{"formula": "film of Pm-3n Mo3Ga(100) on I-42d SiO2(001)", "xc": "r²SCAN+rVV10 with HSE06 band edges", "remark": "this method failed a lab check: a barrier's change between two metals on one substrate", "n-type barrier height [eV]": 3.06, "p-type barrier height [eV]": 4.77}
{"formula": "NiAl(110) deposited on TiO2-terminated SrTiO3(001)", "xc": "r²SCAN+rVV10 with HSE06 band edges", "n-type barrier height [eV]": 0.20}
{"formula": "film of Pm-3m PrMg(110) on F-43m GaAs(110)", "xc": "r²SCAN+rVV10 with HSE06 band edges", "remark": "this method failed a lab check: a barrier's change between two metals on one substrate; 4f levels left out", "n-type barrier height [eV]": 0.55, "p-type barrier height [eV]": 0.76}
{"formula": "ZrRh3 on top of O-terminated diamond(100)", "xc": "r²SCAN with HSE06 band edges", "remark": "this method failed its lab check", "n-type barrier height [eV]": 3.44, "p-type barrier height [eV]": 1.85}
{"formula": "CoSi2 on top of ZnS(110)", "xc": "r²SCAN with HSE06 band edges", "remark": "this method failed a lab check: a barrier's change between two contacts on one III–V crystal; this method failed a lab check: a barrier's change between two nitrides or other such compounds on Si or Ge", "n-type barrier height [eV]": 1.52, "p-type barrier height [eV]": 1.84}
{"formula": "Ta3Sn on top of 3C-SiC(110)", "xc": "r²SCAN with HSE06 band edges", "remark": "this method failed its lab check", "n-type barrier height [eV]": 0.10, "p-type barrier height [eV]": 2.12}
{"formula": "RhGa on top of 3C-SiC(110)", "xc": "r²SCAN with HSE06 band edges", "remark": "this method failed its lab check", "n-type barrier height [eV]": 0.75, "p-type barrier height [eV]": 1.47}
{"formula": "AlN–Ga2AsP interface", "xc": "r²SCAN with hybrid band edges", "remark": "a learned potential made the glass; this method failed its lab check", "conduction-edge offset (AlN relative to Ga2AsP) [eV]": 0.539, "valence-edge offset (barrier for holes) [eV]": 1.284}
{"formula": "Mo5Si3 on top of InAlAs2(001)", "xc": "r²SCAN with HSE06 band edges", "remark": "this method failed its lab check", "n-type barrier height [eV]": 0.57, "p-type barrier height [eV]": 0.79}
{"formula": "amorphous Sc2O3 on GaN", "xc": "r²SCAN with hybrid band edges", "remark": "a learned potential made the glass; this method failed a lab check: barrier for electrons", "conduction-edge offset (Sc2O3 relative to GaN) [eV]": 1.555, "observed": "the interface of GaN with Sc2O3: conduction band offset 2.1 eV (Sc2O3's edge is the higher, plasma-enhanced MBE film, XPS)"}
{"formula": "Pt7Cu on GaN(0001)", "xc": "r²SCAN with HSE06 band edges", "remark": "this method failed its lab check", "n-type barrier height [eV]": 1.60, "p-type barrier height [eV]": 1.55}
{"formula": "Al2Zr2O7–single-layer WSe2 interface", "xc": "r²SCAN with hybrid band edges", "remark": "a learned potential made the glass; this method failed its lab check", "conduction-edge offset (Al2Zr2O7 relative to WSe2) [eV]": 1.216, "valence-edge offset (barrier for holes) [eV]": 3.355}